First-principles data

A surface O atom (bonded to Y, and to Ti of the adsorbate; 0.7 Å above the adsorbate-free surface's top heavy atom) beside the adsorbed product of the step O-H* + Ti(NMe2)4 → O-Ti(NMe2)3* + HNMe2 on hydroxylated bixbyite Y2O3(111), with 3.1 bridging OH per nm² (coverage 0.52 per nm²) was studied in r2SCAN on r2SCAN+rVV10 geometries (remark: the product may have lower forms), where its Bader charge of O (ground state) equals -1.16 e and its Bader charge of O (with the core hole, counting its charge) equals -0.72 e. O-site F next to Zr-site Hf in baddeleyite (ZrO2) (net charge +1, at the O lattice position having 3 Zr atoms 2.05 to 2.16 Å away) was studied in r2SCAN, where its Bader charge of O (mean over 2 atoms 3.1 Å from the defect's centre) equals -1.30 e, its Bader charge of Zr (one atom 3.2 Å from the defect's centre) equals 2.68 e, its Bader charge of O (one atom 3.3 Å from the defect's centre, the lower in value of 2 sorts there) equals -1.36 e, its Bader charge of O (one atom 3.3 Å from the defect's centre, the higher in value of 2 sorts there) equals -1.30 e, its Bader charge of O (one atom 3.5 Å from the defect's centre) equals -1.36 e and its Bader charge of O (one atom 4.2 Å from the defect's centre) equals -1.36 e. A surface O atom (bonded to 2 Al, and to Al of the adsorbate; accepting an H bond from O; level with the adsorbate-free surface's top heavy atom) beside the adsorbed product of the step O-AlEt2* + O3 → O-AlEt(CH2CH2-OOOH)* (earlier: AlEt3 monomer binds at O-H and loses Et as C2H6) on hydroxylated α-Al2O3(0001), with 15.3 bridging OH per nm² (coverage 0.73 per nm²) was studied in r2SCAN on r2SCAN+rVV10 geometries (remark: the product may have lower forms), where its Bader charge of O (ground state) equals -1.64 e and its Bader charge of O (with the core hole, counting its charge) equals -0.93 e. A surface O atom (bonded to O and 4 La; 2.2 Å below the adsorbate-free surface's top heavy atom) beside reacted F2 (split into 2 × F (on La)) on adsorbate-free hexagonal La2O3(0001) (coverage = 0.83/nm2) was studied in r2SCAN on r2SCAN+rVV10 geometries (remark: other products may be lower; a little less sure, as it converged slowly), where its Bader charge of O (with the core hole, counting its charge) equals -0.44 e. Within r2SCAN on r2SCAN+rVV10 geometries, an O atom (bonded to N and Si of the surface) of adsorbed atomic O on NH2/NH-terminated β-Si3N4(10-10) with 4.5 NH2 nm⁻² and 4.5 NH nm⁻² (coverage = 0.76/nm2) (remark: at best metastable, as a reacted form is lower; a bond of the surface opens) is found to have a Bader charge of O (ground state) of -1.01 e. Within r2SCAN on r2SCAN+rVV10 geometries, a surface O atom (bonded to 2 Ti, and to Si of the adsorbate; 0.1 Å above the adsorbate-free surface's top heavy atom) beside reacted SiMe3Cl (split into C3H9Si (on O) and Cl (on Ti)) on clean (110) face of TiO2 in the rutile structure (coverage = 0.87/nm2) (remark: other products may be lower) is found to have a Bader charge of O (ground state) of -1.42 e and a Bader charge of O (with the core hole, counting its charge) of -0.87 e. Within r2SCAN on r2SCAN+rVV10 geometries, a surface O atom (bonded to H and 3 In; 0.1 Å above the adsorbate-free surface's top heavy atom) beside reacted HCOOH (split into CHO2 (on In) and H (on O)) on bare (111) slab of bixbyite-phase In2O3 (coverage = 0.56/nm2) (remark: other products may be lower) is found to have a Bader charge of O (ground state) of -1.32 e and a Bader charge of O (with the core hole, counting its charge) of -0.85 e. A surface O atom (bonded to Ga, and to W of the adsorbate; 0.6 Å below the adsorbate-free surface's top heavy atom) beside the adsorbed product of the step O-W(NtBu)2(NMe2)* + H2O → O-W(NtBu)2(OH)* + HNMe2 (earlier: W(NtBu)2(NMe2)2 binds at O-H and loses NMe2 as HNMe2) on amorphous InGaZnO4 surface with OH at an areal density of 6.9 nm⁻² (coverage = 0.86/nm2) was studied in r2SCAN on r2SCAN+rVV10 geometries (remark: one small patch, and a learned potential made the glass; the surface is metastable, as it has a lower form; the product may have lower forms), where its Bader charge of O (ground state) equals -1.16 e and its Bader charge of O (with the core hole, counting its charge) equals -0.72 e. Within r2SCAN on r2SCAN+rVV10 geometries, a surface O atom (bonded to Si, and to Si of the adsorbate; accepting an H bond from O; 0.2 Å below the adsorbate-free surface's top heavy atom) beside the adsorbed product of the step O-H* + SiH3(NiPr2) → O-SiH3* + HNiPr2 on α-quartz SiO2(10-10) with 7.6 vicinal silanols per nm² (coverage 0.76 per nm²) (remark: the product may have lower forms) is found to have a Bader charge of O (ground state) of -1.63 e and a Bader charge of O (with the core hole, counting its charge) of -0.93 e. Within r2SCAN, one O atom captured by the V monovacancy in VC (space group Fm-3m) (O coordination: 5 V, host C off-site) (remark: run without spin, though r2SCAN would give the crystal moments) is found to have a Bader charge of O of -1.25 e and a Bader volume of O of 10.0 Å³. Within r2SCAN, Zr-site Al next to Zr-site La in HfZrO4 (space group Pc) (polar orthorhombic phase, Hf and Zr in alternate (001) planes, charge -2, atom: O with 1 Al at 1.85 Å, 1 Hf at 2.03 Å and 1 La at 2.30 Å, 1.8 Å from the defect) is found to have a Bader charge of O (ground state) of -1.43 e and a change in the Bader charge of O (from the perfect crystal) of -0.11 e. Within r2SCAN on r2SCAN+rVV10 geometries, an O atom (bonded to H and C; donating an H bond to N) of intact adsorbed HCOOH on clean GaN(10-10) surface (coverage = 1.01/nm2) (remark: at best metastable, as a reacted form is lower) is found to have a Bader charge of O (ground state) of -1.23 e, a Bader charge of O (with the core hole, counting its charge) of -0.76 e and an adsorbate's gain of Bader electrons with the core hole (which overstates the charge transfer) of 0.34. A surface O atom (bonded to 2 Hf, and to Si of the adsorbate; 0.1 Å above the adsorbate-free surface's top heavy atom) beside reacted SiMeCl3 (split into CH3Cl2Si (on Hf and O) and Cl (on Hf)) on bare (-111) surface of monoclinic HfO2 (coverage = 0.76/nm2) was studied in r2SCAN on r2SCAN+rVV10 geometries (remark: other products may be lower), where its Bader charge of O (ground state) equals -1.51 e and its Bader charge of O (with the core hole, counting its charge) equals -0.89 e. A surface O atom (bonded to H and Si, and to Sn of the adsorbate; donating an H bond to O; level with the adsorbate-free surface's top heavy atom) beside intact adsorbed SnCl4 on (2×1)-reconstructed Si(100) surface with one Si–OH and one Si–H per dimer, all Si–OH on the same side of the row (coverage = 0.85/nm2) was studied in r2SCAN on r2SCAN+rVV10 geometries (remark: the surface is metastable, as it has a lower form; at best metastable, as a reacted form is lower), where its Bader charge of O (ground state) equals -1.49 e and its Bader charge of O (with the core hole, counting its charge) equals -0.93 e. Within r2SCAN on r2SCAN+rVV10 geometries, a surface O atom (bonded to 2 Ga, and to Si of the adsorbate; level with the adsorbate-free surface's top heavy atom) beside reacted SiH4 (split into SiH3 (on O) and H (on Ga)) on β-Ga2O3 (010) surface without adsorbates (coverage = 0.73/nm2) (remark: the surface is metastable, as it has a lower form; other products may be lower) is found to have a Bader charge of O (ground state) of -1.48 e and a Bader charge of O (with the core hole, counting its charge) of -0.88 e. A surface O atom (bonded to H and Ta, and to Al of the adsorbate; 2.2 Å below the adsorbate-free surface's top heavy atom) beside the adsorbed product of the step O-AlEt2* + H2O → O-AlEt(OH)* + C2H6 (earlier: AlEt3 monomer binds at O-H and loses Et as C2H6) on amorphous Ta2O5 surface with OH at an areal density of 4.7 nm⁻² (coverage = 0.79/nm2) was studied in r2SCAN on r2SCAN+rVV10 geometries (remark: one small patch, and a learned potential made the glass; the surface is metastable, as it has a lower form; the product may have lower forms), where its Bader charge of O (ground state) equals -1.42 e and its Bader charge of O (with the core hole, counting its charge) equals -1.01 e.